formula, symmetry, method, remark, ΔEf [eV per atom]
monoclinic Al5BN5P, Cm, PET-MAD-S 1.6 (machine-learned potential), -, -1.1
tetragonal Lu2PN2, I4/mmm, DFT (PBEsol), -, -0.8
hexagonal GaBr2I, P63/mmc, DFT (PBEsol), -, -0.4
orthorhombic In3AlSn4, Cmmm, hybrid DFT (HSE06), doubtful: it includes the strain energy of another functional's geometry, 0.1